First-principles data

r2SCAN+rVV10, with independent particles predicts that Th4Co3Sb8 (space group P-4m2, no. 115) has a film's extinction coefficient k at 193 nm of 2.20 and a film's refractive index n at 193 nm of 1.55. DFT (r2SCAN) predicts that the (101) facet of SrNb2O6 (space group Pnma, no. 62) has a surface energy of 0.95 J/m². hybrid DFT (HSE06) gives RaGe4O9 (space group P321, no. 150) a computed least direct gap of 5.02 eV, a density of 5.74 g/cm³ and an energy above competing phases of -50 meV/atom. DFT (r2SCAN) gives Mn2CrO4 (space group C2/c, no. 15) an energy of formation of -2.22 eV per atom.